Computed values

| Compound | Symmetry | Case | Method | Remark | Smallest-magnitude principal value of the ¹¹⁹Sn hyperfine tensor [MHz] | ¹¹⁹Sn HFC tensor principal value (second largest in magnitude) [MHz] | Principal ¹¹⁹Sn hyperfine coupling constant of largest magnitude [MHz] |
|---|---|---|---|---|---|---|---|
| rutile SnO2 | P42/mnm | Mn on Sn's site, charge -1, spin 2, about C2h symmetry, nucleus: Sn with 6 O at 2.06 to 2.10 Å, 3.66 Å from the atom with the most spin, mean of 2 alike | HSE06 hybrid DFT | the isotropic part lacks core polarization | -18.3 | -18.6 | -20.8 |